Simulation summary

Ni(cyclo[CCHCHCHCH])* dissociation on Al-terminated Ni2Al3(10-11) (forming Ni* + cyclo[CCHCHCHCH]*) by optB88-vdW//rev-vdW-DF2 (remark: this method puts whole depositions too far uphill) → reaction energy at infinite separation of the adsorbed species 0.36 eV
gas-phase reaction Ti(NEt2)(OMe)3 → Ti(OMe)3 + NEt2 by a collision-limit estimate on CCSD(T)//PBE0-D3(BJ) (remark: not checked against measurements) → upper limit of log10 k∞ (k∞ in s⁻¹) at 200 °C -13.2, upper limit of log10 k∞ (k∞ in s⁻¹) at 300 °C -7.3, upper limit of log10 k∞ (k∞ in s⁻¹) at 400 °C -3.2